Computed values

Q: What does GGA-PBEsol give for GaAl3Mg2O8 (R-3m)?
A: The bulk modulus B_0 is 186 GPa.

Q: What does MACE-MPA-0 (machine-learned potential) give for Sn2TiSc3N2 (P3m1)?
A: The bulk modulus B_0 is 108 GPa.

Task: estimate the GGA-PBEsol result for LiScRhSb (F-43m).
Answer: bulk modulus B_0 119 GPa

Q: What does HSE06 hybrid DFT give for Al2LiHf3 (P4/mmm)?
A: The bulk modulus B_0 is 65 GPa.

Task: estimate the GGA-PBEsol result for barium metaniobate (Pbam).
Answer: bulk modulus B_0 126 GPa

Q: What does PET-OMat-S (machine-learned potential) give for NbTa2 (P4/nmm)?
A: The bulk modulus B_0 is 181 GPa.

Task: estimate the GGA-PBEsol result for Ir2TaV5 (P-4m2).
Answer: bulk modulus B_0 257 GPa

Q: What does HSE06 hybrid DFT give for PdWHf2 (P4/mmm)?
A: The bulk modulus B_0 is 167 GPa.

Q: What does PET-MAD-S 1.6 (machine-learned potential) give for HfTi2Pt4Bi4 (I-42m)?
A: The bulk modulus B_0 is 99 GPa.

Q: What does HSE06+D3(BJ) give for Al4In2Se5S (Cm)?
A: The bulk modulus B_0 is 31 GPa.

Q: What does GGA-PBEsol give for RhTiLiSi (F-43m)?
A: The bulk modulus B_0 is 167 GPa.

Q: What does GGA-PBEsol give for IrNaRbCsCl6 (F-43m)?
A: The bulk modulus B_0 is 24 GPa.